DFT results

Pb1 Sn3 Te4 (space group Cmmm); DFT (LDA); formation energy -0.27 eV per atom
Co2AlSi (space group P4/mmm); SevenNet-0 (machine-learned potential); formation energy -0.60 eV per atom
O8 Sb2 Sn1 Sr1 (space group C2/m); DFT-PBEsol; formation energy -1.63 eV per atom
Cs1 O8 Rb1 Se2 Sr1 (space group R3m); DFT-PBEsol; formation energy -1.60 eV per atom
Cu1 Sc3 Si2 Y3 (space group P6̄2m); WC; formation energy -0.50 eV per atom
Br1 Cl2 Tl1 (space group Cm); PET-OMat-S+D3(BJ) (machine-learned potential); formation energy -0.90 eV per atom
O1 Sb1 Y1 Zn1 (space group P4/nmm); MACE-MPA-0 (machine-learned potential); formation energy -1.72 eV per atom
Ge1 Li2 N2 O2 Zr1 (space group Pmm2); DFT-PBEsol; formation energy -1.53 eV per atom
Br8 Cs1 Rb3 (space group Cm); optPBE-vdW; formation energy -1.51 eV per atom
N4 Nb1 Ti2 Zr1 (space group R3m); DFT-PBEsol; formation energy -1.72 eV per atom
Cr1 F6 Y1 (space group Fm3̄m); DFT-HSE06 (remark: doubtful: it includes the strain energy of another functional's geometry); formation energy -3.71 eV per atom
ZrAgZn (space group P-6m2); DFT-PBEsol; formation energy -0.22 eV per atom
Cd1 Pb5 Se3 Te3 (space group P3m1); PET-OMAD-S (machine-learned potential); formation energy -0.30 eV per atom
S1 Ti1 (space group P6̄m2); DFT-HSE06 (remark: doubtful: it includes the strain energy of another functional's geometry); formation energy -1.64 eV per atom [observed: S1 Ti1 (NiAs type, P63/mmc): formation enthalpy -271.96 kJ/mol (298 K)]
NaInTiF6 (space group P312); DFT (LDA); formation energy -3.08 eV per atom
Al4 As3 Ga1 N2 (space group I4̄m2); DFT-PBEsol; formation energy -0.49 eV per atom